Simulation summary

We ran LAK on r2SCAN geometries on an In atom (neighbours O at 2.16, 2.20, 2.34, 2.44 and 2.47 Å; nearest metal Ga at 3.06 Å; 2.06 Å from the defect) with the most spin in its sphere at an O vacancy (charge +1; the missing O was bonded to 1 In and 3 Zn; nearest metals In at 2.1 Å, Zn at 2.1 Å, Zn at 2.4 Å, Zn at 3.0 Å and Zn at 3.1 Å) in low-density amorphous InGaZnO4 (4.75 g/cm³) (remark: not checked against measurements; a learned potential made the glass; it may ionize in a larger cell; the isotropic part lacks core polarization; this form is never the stable one in HSE06) and found that its isotropic part of the ¹¹⁵In hyperfine tensor is 4876 MHz, its ¹¹⁵In HFCC (smallest-magnitude principal component) is 4819 MHz, its principal value of A(¹¹⁵In) with the second-largest magnitude is 4821 MHz and its principal value of A(¹¹⁵In) with the largest magnitude is 4989 MHz.
We ran PBE0-D3(BJ) on r2SCAN+rVV10 geometries on one CO molecule in Si4O5N2 (amorphous) (at one cell's bottleneck, in a ring of 6 Si, 1 N and 5 O atoms, centred 1.98 Å from the nearest atom of the undisturbed glass, closest contact C to O 2.39 Å) (remark: not checked against measurements; a learned potential made the glass; for the intact gas, which may also react with the glass; a lower site may be missing) and found that its Ea for diffusion (highest transition state on the easiest route through the glass vs. the most stable site) is 1.94 eV.
We ran PBE0-D3(BJ) on gaseous Ga(iBu)3 and found that its d_Ga-C (central atom-ligand bond) is 1.976 Å, its central Ga atomic charge from intrinsic atomic orbitals is 0.84 e and its Q_Bader of the central Ga is 1.28 e.
We ran r2SCAN+rVV10 on the reaction SiH2* → SiH* + H* (decomposition of an adsorbed fragment; the group's H moves to a surface Si atom that is two bonds from its site) bridging the two atoms of one dimer (Si and Si) on otherwise clean Si(001)-2×1 under +1.5% in-plane strain (2.44 nm² cell) (remark: the path was followed in a higher electronic state) and found that its d_H-Si (new bond, final state) is 1.49 Å.
We ran PBE0-D3(BJ)/SMD//B3LYP-D4 on the splitting of the silicon model compound SiH2F-SiH3 at the Si-Si bond by HF in water (3 further explicit waters, etchant at 1 mol/L, associative path) (remark: this method missed its lab check) and found that its ΔG of the reactant complex vs. separated reactants (25 °C) is 26.1 kJ mol⁻¹, its G(TS1) − G(separated reactants) for Si–F formation at 25 °C is 30.0 kJ mol⁻¹, its free energy of the adduct intermediate relative to the isolated reactants at 25 °C is 29.4 kJ mol⁻¹, its TS2 free energy referenced to the infinitely separated reactants (Si–Si bond rupture and H transfer, 25 °C) is 84.3 kJ mol⁻¹ and its Gibbs energy ΔG of the post-reactive complex relative to the reactants at infinite separation (25 °C) is -76.7 kJ mol⁻¹.
When H atom transfer from adsorbed CH3NCH to the Si-terminated TaSi2(10-12) surface, leaving CH2NCH* is calculated with harmonic transition-state theory on r2SCAN+rVV10//rev-vdW-DF2 (remark: the same calculation in rev-vdW-DF2 missed its lab check on barriers; the surface itself rearranges), the log10 of the reverse rate constant in s⁻¹ at 300 °C, per site at unit coverages is 1.0.
We ran optB88-vdW//rev-vdW-DF2 on the reaction HCl* → Cl* + H* on Si-terminated C54-TiSi2(111) precovered with 7.3 Cl per nm² (1.36 nm² cell) (remark: not checked against measurements; the surface itself rearranges; the layer rearranges into a lower form than its reference; an adsorbed state may be short-lived; the layer has a lower arrangement that the search missed; may include a further rebuilding of the surface) and found that its ΔE_rxn (species adsorbed separately) is -1.09 eV.
We ran optB88-vdW//r2SCAN+rVV10 on the reaction MeSH → SMe* + H* (by S-H scission, opening one of the surface's Si-O bonds; MeSH = methanethiol) on OH-terminated amorphous SiO2 (4.1 OH nm⁻²) (1.45 nm² cell) (remark: r2SCAN+rVV10 missed its lab check on barriers; a lower path may exist; one patch of a glass that a learned potential made; the slab has a lower form) and found that its activation barrier from the adsorbed state is 1.78 eV and its TS energy relative to separated reactants is 0.99 eV.
When the aqueous cleavage of the Si-Si bond of SiF-Si under the dimer of a nine-atom cage cut from Si(100) and capped with H (a cluster model of silicon) by HF (3 further explicit waters, etchant at 1 mol/L, associative path) is calculated with ωB97M-V/SMD//B3LYP-D4 (remark: this method missed its lab check), the relative electronic energy of the pre-reactive complex (separated reactants set to zero) is -21.3 kJ mol⁻¹, the electronic energy of the first saddle point (Si–F bond making with H transfer) relative to the separated-reactant asymptote is -2.7 kJ mol⁻¹, the Eel(adduct intermediate) − Eel(separated reactants) is -9.7 kJ mol⁻¹, the electronic energy of the second transition state relative to the separated reactants (Si-Si breaks and H transfer) is 32.6 kJ/mol and the electronic energy of the product complex relative to the isolated reactants is -121.1 kJ mol⁻¹.
We ran r2SCAN+rVV10 on a top Al atom (originally bonded to 5 F) carrying 3 acac (the surface has 3 F fewer) on alpha-AlF3 (01-12), 5-fold coordinated site (1.92 nm² cell) (remark: a state may be metastable) and found that its Al Bader charge is 2.62 e, its summed ligand Bader charge is -2.47 e, its outward displacement of the Al atom is 3.14 Å, its d_min(Al–surface) is 1.77 Å and its number of bonds still linking the Al atom to the surface is 1.
We ran r²SCAN on an Al atom dissolved interstitially in amorphous Ta50C25N25 (relaxed from the largest voids, mean over sites) (remark: a learned potential made the glass) and found that its net Bader charge on Al in the relaxed resting position is 1.90 e, its Bader volume of Al at its equilibrium site is 6.1 Å³, its magnetic moment on Al at its relaxed site is 0.0 Bohr magnetons and its relaxed NN distance around Al is 1.96 Å.
We ran PBEsol on a missing silicon atom (VSi) in RhSi (rhodium silicide) [Pnma, No. 62] (remark: the same calculation in r2SCAN missed its lab check on diffusion in compounds) and found that its activation energy for migration along [100] is 1.75 eV, its activation energy for diffusion along a (formation + migration), stoichiometric crystal at 300 °C is 3.97 eV, its migration barrier along b is 0.92 eV, its Qb (formation plus migration), stoichiometric composition at 300 °C is 3.14 eV, its migration energy Em (∥ c) is 1.75 eV and its activation enthalpy for diffusion parallel to c, ΔHf + ΔHm, at stoichiometry and 300 °C is 3.97 eV.
When the intermediate in the aqueous cleavage of the B-O bond of [B(OH)2F-OSiH3]⁻ (a cluster model of borosilicate glass) by water (helped by H3PO4) (3 further explicit waters, etchant at 1 mol/L, dissociative path; at this point: with the bond broken and nothing in its place) is calculated with ωB97M-V/SMD//B3LYP-D4, the net atomic charge of the boron centre from intrinsic atomic orbitals is 1.06 e and the IAO charge q(O) of the leaving atom is -0.94 e.
When gaseous Fe(PF3) (name: (trifluorophosphine)iron) is calculated with PBE0-D3(BJ)//ωB97X-D3(BJ) (remark: not checked against measurements), the vertical detachment energy of the anion is 1.12 eV.
When V_O near the a-HfO2/a-InGaZnO4 interface (6.3 Å into the amorphous InGaZnO4 from interface 1, at a site bonded to 2 Ga + 1 In) is calculated with HSE06 (remark: one site in one model; one charge is only metastable; the glass itself may hold the carrier; a nearby site is lower; a lower state of another sort isn't counted; not converged with the cell's size; a lower structure may be missing; this method missed its lab check; includes rebonding), the energy of the vertical +1 → +2 charge transition level measured from the valence band edge of amorphous InGaZnO4 is 0.71 eV, the E(q = +2, geometry of q = +1) − E(q = +2, relaxed geometry) is 2.50 eV and the ΔQ (+2/+1) is 26.9 amu^½ Å.
When polar orthorhombic (Pca21) ZrO2 with Al on 6.25% of the cation sites and compensating vacancies on 1.56% of the O sites ((001) film at -1% biaxial strain, one quasi-random Zr30Al2O63 cell, single domain, axis 1 the long one and 3 along the polarization as counted from fluorite) is calculated with r²SCAN (remark: not checked against measurements), the effective piezoelectric coefficient d33,f of a clamped film along the film normal is -2.77 pm/V.
We ran r2SCAN-D4//ωB97X-D3(BJ) on gaseous Ga(NMe2)3 (name: tris(dimethylamido)gallium) (remark: this method's mean absolute error is over its lab check's limit) and found that its ionization energy without geometry relaxation is 6.96 eV.
We ran HISS on an O dangling bond (backed by one Si) with F in place of the O near the interface of SiO2 on the polar faces of 4H-SiC (3.3 Å into the amorphous SiO2 from interface 1, the Si face, (0001), of 4H-SiC against SiO2) (remark: one site in one model; not checked against measurements) and found that its passivation reaction energy (negative if exothermic) exchanging atoms with F2 molecules and O2 molecules (Fermi level at mid-gap of 4H-SiC) is -3.64 eV.
When vacant O site in amorphous In–Ga oxide (In:Ga = 1:2) (180-atom sample no. 7) is calculated with HSE06 (relaxed in HSE06) + transition-state theory with r2SCAN prefactors (remark: a learned potential made the glass; not checked against measurements), the Arrhenius Ea of defect diffusivity D, charge +2, 100–400 °C is 1.98 eV and the log10 of the diffusion pre-exponential factor D0 in cm²/s, charge state +2, 100 to 400 °C is -0.8.
When the SiN(CH3)2 adsorbate on Mo(111) is calculated with optB88-vdW//rev-vdW-DF2 (remark: the same calculation in rev-vdW-DF2 missed its lab check), the formation energy ΔEf with respect to gaseous CH4, NH3, SiH4 and H2 is -0.85 eV.
When a free-standing 0.99 nm thick (001) film of Ru2Si [Pnma] (16 atomic layers, both faces Si-terminated and cut 0.24 Å above the next Ru layer) is calculated with RPBE on rescaled r2SCAN geometries (remark: this method missed its lab check on elements' work functions), the electron work function is 4.39 eV.
When HfF4 adsorbed on TiN(111), with a full layer of O in the places of the next N (coverage 1.08 per nm², intact) is calculated with r2SCAN+rVV10 (remark: not checked against measurements; partly dissociated, with a bond stretched by over 18%; an idealized termination; at best metastable, as a reacted form is lower in r2SCAN+rVV10; a bond of the surface opens), the electronic adsorption energy ΔE_ads, exothermic negative is -1.10 eV.
We ran HSE06 on r2SCAN+rVV10 geometries on antipolar orthorhombic (Pbca) HfO2 doped with 12.5 cat.% Dy, charge-compensated by oxygen vacancies on 3.12% of the O sites (stress-free, one quasi-random Hf28Dy4O62 cell) (remark: not checked against measurements; 4f levels left out) and found that its theoretical energy band gap (counting any defect levels) is 5.44 eV.
When dissociative electron attachment to gas-phase GeH2I yielding I⁻ and GeH2 is calculated with PBE0-D3(BJ)//ωB97X-D3(BJ) (remark: not checked against measurements), the thermodynamic energy threshold E_thr at 0 K is -0.96 eV.
We ran RPBE//rev-vdW-DF2 on the reaction Si(CH3)3(OC(CF3)(CHC(CF3)(O)))* → hfac* + Si(CH3)3* on Cu(111) (hfac: hexafluoroacetylacetonate) (remark: not checked against measurements) and found that its ΔE_rxn (species adsorbed separately) is -0.24 eV.
When the gas-phase dissociative ionization e⁻ + MoI → Mo + I⁺ + 2 e⁻ is calculated with PBE0-D3(BJ)//ωB97X-D3(BJ) (remark: not checked against measurements; includes a large, rough spin-orbit shift), the thermodynamic energy threshold E_thr at 0 K is 12.96 eV.
When layered hexagonal AlN alloyed with Zn and Si (8.33% and 8.33% of the cation sublattice, respectively), flat layers imposed (clamped to the wurtzite phase's (0001) plane at -1% biaxial strain, one quasi-random Al40Zn4Si4N48 cell) is calculated with r2SCAN+rVV10, the Bader charge of Al (average) is 2.52 e, the Bader charge of Zn (average) is 1.11 e, the Bader charge of Si (average) is 3.18 e and the Bader charge of N (average) is -2.46 e.
We ran B2GP-PLYP-D3(BJ)//ωB97X-D3(BJ) on the gas-phase ion-pair formation e⁻ + Nb(OMe)3 → Nb(OMe)2⁺ + OCH3⁻ + e⁻ (remark: not checked against measurements) and found that its thermodynamic energy threshold E_thr at 0 K is 9.37 eV.
We ran r2SCAN on r2SCAN+rVV10 geometries on a vacancy of O at the head-to-tail 90° domain wall on (011) in polar orthorhombic (Pca21) HfO2 (a twin that exchanges b and c, by the operation (a,c,b), charge +2, defect at (0.25, 0.75, 0.75) of the non-polar parent's cell, 3-fold O site, one defect per 74 Å² of wall, wall moving with oxygen staying in its cation tetrahedron) (remark: not checked against measurements) and found that its domain-wall motion barrier without the defect, for the same wall area is 0.064 eV.
When wurtzite GaN with Zn on 8.33% of the cation sites and Si on 8.33% of the cation sites ((0001) film at 0% biaxial strain, one quasi-random Ga40Zn4Si4N48 cell) is calculated with PBEsol (remark: not checked against measurements), the kt^2 is 1.3 %.
When a 5-layer stack of WSe2 in AbA BcB AbA BcB CbC stacking (sites lettered from the bottom, anions in capitals) is calculated with rev-vdW-DF2 (remark: not checked against measurements), the lattice constant a (taken from the isolated layer and kept fixed) is 3.299 Å, the areal binding energy per interlayer interface is 22.63 meV Å⁻², the electrostatic potential of the top vacuum region relative to the bottom one is -53.3 mV and the OOP 2D polarization (positive when pointing up) is -0.472 pC/m.
When Zr on Si's site in beta-Si3N4 [P63/m] (net spin 1 μB at charge -1 and 0 μB at charge -2) is calculated with DD-r2SCAN + one-dimensional multiphonon theory with HSE06 coupling (remark: such values missed their lab check badly, and real capture can be far faster), the electron capture cross-section σn at 300 K via direct multiphonon emission, defect charge q = -1 before capture is 1.2e-16 cm².